Task: estimate the PBEsol result for tetragonal rubidium mercury fluoride Rb$_{2}$HgF$_{4}$ (I4/mmm) (at 0.5 GPa).
Answer: electron band mass 0.61 mₑ

Task: estimate the PBEsol result for monoclinic Ag-Au-Sn-Bi compound AgAuSn$_{6}$Bi$_{2}$ (C2).
Answer: D$_{calc}$ 9.169 g/cm^3, average nearest-neighbour interatomic distance 2.891 Å, unit-cell parameter a 6.607 Å, lattice parameter b 11.95 Å, c lattice constant 6.584 Å and angle between the a and c axes of the conventional cell 90.20 deg

Q: What does SCAN give for tetragonal B$_{2}$NAs (P$\bar{4}$m2) (-0.5% uniaxial strain along [001]) (remark: doubtful: the gap is so narrow that the bands may be crossed or inverted)?
A: The computed smallest direct gap is 0.074 eV.

Task: estimate the MACE-MPA-0 (machine-learned potential) result for monoclinic vanadium niobium tantalum oxide VNb$_{2}$TaO$_{8}$ (Pm) (+6.75% shear strain between [010] and [100]).
Answer: elastic strain energy 11.18 meV per atom and τ$_{shear}$ 4.469 GPa

Q: What does PBE give for orthorhombic HfSi$_{2}$O$_{6}$ (C222) (at 3 GPa)?
A: The volume is 16.7 Å³/atom.

Q: What does PET-MAD-S 1.6 (machine-learned potential) give for a free-standing 2D crystal of indium zinc sulfide (ZnIn$_{2}$S$_{4}$) (+2.4% biaxial strain in its plane)?
A: The lowest optical-branch frequency at the BZ center (negative for an imaginary mode) is 19.43 1/cm.

Task: estimate the LDA result for orthorhombic Fe-Ni compound Fe$_{4}$Ni (Fmmm) (-0.5% biaxial strain in the (001) plane).
Answer: density of states N(E) averaged over approximately E$_{F}$ ± 0.2 eV 1.140 states/eV per atom, spin polarization P close to the Fermi level 10.79 %, maximum site-projected spin moment 2.022 Bohr magnetons, elastic strain energy 0.786 meV per atom and average in-plane normal stress (+ tensile, − compressive) -2.310 GPa

Q: What does MACE-MPA-0 (machine-learned potential) give for rhombohedral potassium niobium oxide (R3m)?
A: The relative total energy (Pm$\bar{3}$m phase taken as zero) is -12.56 meV per atom.